DFT results

| compound | space group | functional | electron density of states mass [m_e] | effective density of conduction states at 300 K [per cm³] | distance to the next conduction band [eV] | hole mass [m_e] | hole density of states mass [m_e] | effective density of valence states at 300 K [per cm³] |
|---|---|---|---|---|---|---|---|---|
| NdPaN2Se | I4mm | DFT (r2SCAN) | 2.0 | 7e+19 | 0.14 | 0.81 | 2.4 | 9.3e+19 |